DFT results

r²SCAN on r²SCAN+rVV10 geometries gives a surface Ir atom (bonded to 9 Ir, and to Si of the adsorbate; 1.2 Å below the adsorbate-free surface's top heavy atom) beside intact adsorbed SiH2 on Ir(111) slab with a p(2×2) array of O adatoms in threefold fcc positions (¼ monolayer) (surface concentration Γ = 0.98 nm⁻²) (remark: at best metastable, as a reacted form is lower; a bond of the surface opens) a Bader charge of Ir (ground state) of -0.57 e and a Bader charge of Ir (with the core hole, counting its charge) of -0.68 e.